Computed values

tetragonal Sc$_5$Ru$_4$Rh in P4/mmm by r²SCAN → states at the Fermi level 0.59 per eV per atom
orthorhombic Zr$_2$V$_3$Co in Amm2 by r²SCAN → states at the Fermi level 0.92 per eV per atom
Fe3Co4 in R-3m by r²SCAN → states at the Fermi level 0.65 per eV per atom
monoclinic Sr$_4$Ag$_2$Au$_5$ in P2/m by r²SCAN → states at the Fermi level 0.32 per eV per atom
orthorhombic Au$_4$BiSb in Amm2 by r²SCAN → states at the Fermi level 0.36 per eV per atom
monoclinic NbAl in P2$_1$/m by r²SCAN → states at the Fermi level 0.50 per eV per atom
monoclinic Hf$_3$CoSi$_3$ in C2/m by r²SCAN → states at the Fermi level 0.35 per eV per atom
Li4Nd3Ge4 in Immm by r²SCAN → states at the Fermi level 0.24 per eV per atom
orthorhombic Sr$_6$Mn$_3$RuO$_{14}$ in Amm2 by r2SCAN+U → states at the Fermi level 0.081 per eV per atom
orthorhombic SrCa$_2$Au$_4$ in Immm by r²SCAN → states at the Fermi level 0.40 per eV per atom
orthorhombic Sc$_2$Zn$_3$In in Fmmm by r²SCAN → states at the Fermi level 0.50 per eV per atom
SrMg22Ga6 in Fm-3m by r²SCAN → states at the Fermi level 0.31 per eV per atom
Ta4Cu3 in P6/mmm by r²SCAN → states at the Fermi level 0.68 per eV per atom
hexagonal GdCuAl in P$\bar{6}$2m by r²SCAN → states at the Fermi level 0.51 per eV per atom
tetragonal CaYAu$_4$Zn$_2$ in P4/mmm by r²SCAN → states at the Fermi level 0.40 per eV per atom
orthorhombic FeCoIr$_4$ in Cmc2$_1$ by r²SCAN → states at the Fermi level 0.99 per eV per atom
orthorhombic Fe$_5$Ni$_6$Cu in Cmmm by r²SCAN → states at the Fermi level 0.57 per eV per atom
orthorhombic Sc$_2$Pd$_8$Si in Immm by r²SCAN → states at the Fermi level 0.27 per eV per atom
tetragonal Ti$_2$Nb$_2$Rh in I4/mmm by r²SCAN → states at the Fermi level 0.89 per eV per atom
Ni2IrZn in Cm by r²SCAN → states at the Fermi level 0.76 per eV per atom
orthorhombic Ac$_2$Ag$_2$In in Cmmm by r²SCAN → states at the Fermi level 0.59 per eV per atom
orthorhombic NiCu$_3$ in Pmmm by r²SCAN → states at the Fermi level 0.48 per eV per atom
tetragonal CrRh$_2$Ir$_5$ in I4/mmm by r²SCAN → states at the Fermi level 0.90 per eV per atom
monoclinic Sc$_6$RhIn$_3$ in P2$_1$/m by r²SCAN → states at the Fermi level 0.60 per eV per atom
Sc6AgZn3 in P21/m by r²SCAN → states at the Fermi level 0.81 per eV per atom
trigonal Y$_2$Pd$_4$InSn in P$\bar{3}$m1 by r²SCAN → states at the Fermi level 0.56 per eV per atom
CeRu4Sn6 in I-42m, #121 by r²SCAN → states at the Fermi level 0.46 per eV per atom
hexagonal Hf$_4$Ti$_3$ in P6$_3$/m by r²SCAN → states at the Fermi level 0.85 per eV per atom
Y3Pt2Ga7 in Cmmm by r²SCAN → states at the Fermi level 0.36 per eV per atom
hexagonal HfZrCSb in P6$_3$mc by r²SCAN → states at the Fermi level 0.46 per eV per atom
SrScPt2Zn2 in P-3m1 by r²SCAN → states at the Fermi level 0.69 per eV per atom
tetragonal Sr$_2$Ni$_3$AgAs$_4$ in P$\bar{4}$m2 by r²SCAN → states at the Fermi level 0.35 per eV per atom